First-principles data

amorphous InGaZnO4 of low density (4.75 g/cm³), O atom (neighbours Ga at 1.84 Å (which has 4 O), Ga at 1.90 Å (4 O), In at 2.11 Å (4 O); 2.3 Å from the defect) at an O vacancy (charge +2; the missing O was bonded to 1 In and 2 Ga; nearest metals In at 2.5 Å, Ga at 2.6 Å, Ga at 2.8 Å, Zn at 3.3 Å and Zn at 3.3 Å) by LAK with a full core hole on r2SCAN geometries (remark: such values missed their lab check; a learned potential made the glass) -> O K-edge XAS onset shift vs. the same atom in the defect-free structure -0.29 eV, O K-edge XAS centroid shift vs. the same atom in the defect-free structure -0.18 eV